{"formula": "magnesium ditantalate (MgTa2O6)", "sg": "P4_2/mnm, #136", "case": "(0 0 1) surface, slab thickness = 9.2 Å", "xc": "HSE06@PBE", "valence band maximum below the vacuum level [eV]": 8.85}
{"formula": "ordered ZnSe0.5S0.5(11-20) slab", "sg": "P3m1, #156", "case": "slab thickness = 7.8 Å", "xc": "GGA-PBE", "valence band maximum below the vacuum level [eV]": 5.90}
{"formula": "B1 scandium mononitride(1 1 0) slab", "case": "slab thickness = 6.4 Å", "xc": "r²SCAN", "valence band maximum below the vacuum level [eV]": 3.63}
{"formula": "tantalum(V) oxide (Ta2O5)", "sg": "Cmmm, #65", "case": "(0 1 0) surface, slab thickness = 19.7 Å", "xc": "HSE06@PBE", "valence band maximum below the vacuum level [eV]": 6.82}